First-principles data

r²SCAN+rVV10 run on Nd2ScInO6 (P31m) finished: crystallographic density Dx = 6.16 g/cm^3, ΔE vs. competing phases = 55 meV atom⁻¹
DD-r²SCANH with spin-orbit coupling run on tetragonal RbLi2I2Br (P-4m2) finished: smallest vertical gap relative to the band gap Eg, both from DD-r2SCANH = 0.02 eV
r2SCAN run on hieratite (K2SiF6) finished: crystallographic density Dx = 2.82 g/cm^3, ΔE vs. competing phases = -73 meV atom⁻¹, cohesive energy of the solid = 4.71 eV/atom; vs measured: density = 2.66 g/cm³ (cubic)
r2SCAN run on tetragonal ZrB2 (I41/amd) finished: electrical resistivity of a square nanowire 8 nm wide at 300 K (r2SCAN) = 70.4 μΩ cm
r²SCANh run on orthorhombic SrZrSeS2 (Pnma) finished: magnetic moment per atom = 0.00 Bohr magnetons per atom
r²SCAN's bands fitted to HSE06's (with spin-orbit coupling) run on orthorhombic BaSr2PbTe4 (Pmmm), temperature: 600, bands: hse06, doping: 21 finished: band gap Eg used in the calculation (HSE06 including spin–orbit interaction, overlap counted as negative) = 1.81 eV
r2SCAN run on trigonal Sr6Ca2ScO9 (2-1-12) surface (P-31m) finished: work function = 2.89 eV
r²SCAN+rVV10 run on cubic Ag3CuI4 (P-43m) finished: crystallographic density Dx = 5.72 g/cm^3, ΔE vs. competing phases = 28 meV atom⁻¹, cohesive energy of the solid = 2.65 eV/atom
r2SCAN run on cubic LiSr6Mg23 (3 3 1) surface (Fm-3m) finished: surface energy σ = 0.66 J/m2
r²SCAN+rVV10 run on Bi4SeS2 (R-3m) (remark: only rough, in a semimetal) finished: intermediate principal plasma energy normalized to the largest = 1
r2SCAN run on trigonal CaSn5 (P-3m1) finished: bulk elastic modulus = 48 GPa
r²SCAN, from the Fermi surface run on Hf3ZrN4 (P63/mmc) finished: ⟨ħω_p⟩ = 3.95 eV